| Compound | System | Theory | Remark | Result |
|---|---|---|---|---|
| amorphous ternary oxide containing gallium and zinc in a mole ratio of 5 to 1 | Ga atom (bonded to 5 O; 3.89 Å from the defect) at interstitial H (charge -1; as H on metal; nearest metals Ga at 1.6 Å, Zn at 1.9 Å, Ga at 3.0 Å, Ga at 3.2 Å and Ga at 3.2 Å) | r²SCAN | such values missed their lab check; a learned potential made the glass; usually not the lowest form at this charge | quadrupole coupling C_Q of ⁷¹Ga -21.0 MHz; field-gradient asymmetry η 0.53 |
| amorphous In-Ga-Zn oxide (In:Ga:Zn = 3:2:1) | Ga atom (bonded to 4 O at 1.82 to 1.87 Å), defect-free, quenched sample 7 | r²SCAN with semicore states | such values missed their lab check; a learned potential made the glass; the sign means little, as η is near 1 | quadrupole coupling C_Q of ⁷¹Ga 12.4 MHz |
| amorphous ternary oxide containing gallium and zinc in a mole ratio of 2 to 1 | Ga atom (bonded to 5 O; 3.60 Å from the defect) at an O vacancy (charge 0; the missing O was bonded to 3 Ga; nearest metals Ga at 1.5 Å, Ga at 1.9 Å, Ga at 2.2 Å, Ga at 3.1 Å and Zn at 3.4 Å) | HSE06 on r²SCAN geometries | such values missed their lab check; a learned potential made the glass; includes a lasting rearrangement of the glass; the sign means little, as η is near 1 | quadrupole coupling C_Q of ⁷¹Ga 13.4 MHz |
| amorphous In-Ga-Zn oxide (In:Ga:Zn = 1:3:2) | Ga atom (neighbours O at 1.83, 1.89 and 1.93 Å; H at 1.55 Å; nearest metal Ga at 3.11 Å; 1.55 Å from the defect) at an O vacancy with one H 3.8 Å away (charge -1; as H on metal; the missing O was bonded to 3 Ga; the metals nearest to the vacant site are Ga at 1.4 Å, In at 2.1 Å, Zn at 2.4 Å, Ga at 3.3 Å and Ga at 3.4 Å) | HSE06 on r²SCAN geometries | such values missed their lab check; a learned potential made the glass; metals trap two of the electrons, and in HSE06 such forms are almost never as stable as charge +1 | quadrupole coupling C_Q of ⁷¹Ga -28.3 MHz; field-gradient asymmetry η 0.39 |
| amorphous InGaZnO_x (In/Ga/Zn molar ratio 1/4/1) | Ga atom (with a share of the trapped electrons; neighbours O at 1.79, 1.99 and 2.15 Å; nearest metal In at 2.63 Å; 1.9 Å from the defect) at an O vacancy holding one H (charge -1; as H on metal; the missing O was bonded to 1 In and 2 Ga; nearest metals In at 1.7 Å, Ga at 1.9 Å, Ga at 1.9 Å, Ga at 3.2 Å and Ga at 3.6 Å) | LAK on r²SCAN geometries | such values missed their lab check; a learned potential made the glass; metals trap two of the electrons, and in HSE06 such forms are almost never as stable as charge +1 | quadrupole coupling C_Q of ⁷¹Ga -45.8 MHz; field-gradient asymmetry η 0.43 |
| amorphous Ga2O3 | Ga atom (bonded to 5 O at 1.87 to 2.09 Å), defect-free, quenched sample 5 | r²SCAN with semicore states | such values missed their lab check; a learned potential made the glass | quadrupole coupling C_Q of ⁷¹Ga -15.2 MHz |
| amorphous ternary oxide containing indium and gallium in a mole ratio of 1 to 2 | Ga atom (bonded to 4 O; 3.38 Å from the defect) at an O vacancy holding one H (charge +1; as H on metal; the missing O was bonded to 1 In and 3 Ga; nearest metals Ga at 1.9 Å, Ga at 1.9 Å, Ga at 2.2 Å, In at 2.3 Å and Ga at 3.4 Å) | r²SCAN | such values missed their lab check; a learned potential made the glass | quadrupole coupling C_Q of ⁷¹Ga 16.3 MHz; field-gradient asymmetry η 0.60 |
| amorphous InGaZnO_x (In/Ga/Zn molar ratio 1/2/1) | Ga atom (bonded to 5 O; 3.35 Å from the defect) at an O vacancy holding two H (charge 0; as two H on metals; the missing O was bonded to 2 In, 1 Ga and 1 Zn; nearest metals Zn at 2.1 Å, In at 2.2 Å, Ga at 2.3 Å, In at 2.4 Å and In at 3.3 Å) | r²SCAN | such values missed their lab check; a learned potential made the glass | quadrupole coupling C_Q of ⁷¹Ga -19.0 MHz; field-gradient asymmetry η 0.51 |
| amorphous ternary oxide containing indium and gallium in a mole ratio of 3 to 1 | Ga atom (with a share of the trapped electrons; neighbours O at 1.88, 1.90 and 1.95 Å; nearest metal In at 2.61 Å; 2.33 Å from the defect) at interstitial H (charge -1; as a hydroxyl; nearest metals Ga at 2.3 Å, In at 2.4 Å, Ga at 2.6 Å, In at 2.6 Å and In at 3.4 Å) | LAK on r²SCAN geometries | such values missed their lab check; a learned potential made the glass; it may ionize in a larger cell; metals trap two of the electrons, and in HSE06 such forms are almost never as stable as charge +1; the sign means little, as η is near 1 | quadrupole coupling C_Q of ⁷¹Ga 17.8 MHz; field-gradient asymmetry η 0.97 |
| amorphous ternary oxide containing indium and gallium in a mole ratio of 1 to 5 | Ga atom (bonded to 4 O; 3.67 Å from the defect) at an O vacancy holding two H (charge +2; as one H on metal and a hydroxyl; the missing O was bonded to 1 In and 2 Ga; nearest metals Ga at 1.8 Å, Ga at 1.9 Å, In at 2.5 Å, Ga at 3.2 Å and Ga at 3.6 Å) | HSE06 on r²SCAN geometries | such values missed their lab check; a learned potential made the glass; the sign means little, as η is near 1 | quadrupole coupling C_Q of ⁷¹Ga -11.7 MHz |
| amorphous ternary oxide containing indium and gallium in a mole ratio of 1 to 1 | Ga atom (bonded to 5 O at 1.86 to 1.99 Å), defect-free, melt-quenched sample 6 | LAK on r²SCAN geometries | such values missed their lab check; a learned potential made the glass | quadrupole coupling C_Q of ⁷¹Ga 23.0 MHz |
| amorphous InGaZnO_x (In/Ga/Zn molar ratio 1/3/6) | Ga atom (bonded to 5 O; 3.55 Å from the defect) at interstitial H (charge -1; as H on metal; nearest metals Zn at 1.6 Å, In at 2.2 Å, Zn at 2.6 Å, Ga at 2.7 Å and Ga at 3.1 Å) | LAK on r²SCAN geometries | such values missed their lab check; a learned potential made the glass; usually not the lowest form at this charge; includes a lasting rearrangement of the glass | quadrupole coupling C_Q of ⁷¹Ga 14.7 MHz |
| amorphous InGaZnO_x (In/Ga/Zn molar ratio 2/1/1) | Ga atom (bonded to 5 O; 3.35 Å from the defect) at an O vacancy with one H 2.6 Å away (charge -1; as H on metal; the missing O was bonded to 3 In; the metals nearest to the vacant site are In at 1.7 Å, In at 1.8 Å, In at 2.3 Å, In at 3.1 Å and Ga at 3.4 Å) | HSE06 on r²SCAN geometries | such values missed their lab check; a learned potential made the glass; it may ionize in a larger cell; metals trap two of the electrons, and in HSE06 such forms are almost never as stable as charge +1; the sign means little, as η is near 1 | quadrupole coupling C_Q of ⁷¹Ga 17.8 MHz |
| amorphous InGaZnO4 | Ga atom (bonded to 5 O; 3.16 Å from the defect) at an O vacancy with one H 2.3 Å away (charge -1; as H on metal; the missing O was bonded to 3 In and 1 Ga; the metals nearest to the vacant site are In at 1.9 Å, In at 1.9 Å, Ga at 2.1 Å, In at 2.6 Å and Ga at 3.6 Å) | LAK on r²SCAN geometries | such values missed their lab check; a learned potential made the glass; it may ionize in a larger cell; metals trap two of the electrons, and in HSE06 such forms are almost never as stable as charge +1 | quadrupole coupling C_Q of ⁷¹Ga -21.9 MHz |
| amorphous In-Ga oxide (In:Ga = 2:1) | Ga atom (bonded to 4 O; to 5 O without the defect; 3.99 Å from the defect) at an O vacancy holding one H (charge -1; as H on metal; the missing O was bonded to 1 In and 2 Ga; nearest metals Ga at 1.7 Å, Ga at 1.9 Å, In at 1.9 Å, In at 3.2 Å and In at 3.3 Å) | HSE06 on r²SCAN geometries | such values missed their lab check; a learned potential made the glass; it may ionize in a larger cell; metals trap two of the electrons, and in HSE06 such forms are almost never as stable as charge +1 | quadrupole coupling C_Q of ⁷¹Ga -15.9 MHz |
| amorphous InGaZnO_x (In/Ga/Zn molar ratio 4/1/1) | Ga atom (bonded to 4 O; 3.79 Å from the defect) at an O vacancy with one H 4.0 Å away (charge -1; as H on metal; the missing O was bonded to 4 In; the metals nearest to the vacant site are In at 1.7 Å, In at 1.9 Å, In at 2.0 Å, Zn at 3.7 Å and Ga at 3.8 Å) | HSE06 on r²SCAN geometries | such values missed their lab check; a learned potential made the glass; metals trap two of the electrons, and in HSE06 such forms are almost never as stable as charge +1 | quadrupole coupling C_Q of ⁷¹Ga 11.7 MHz |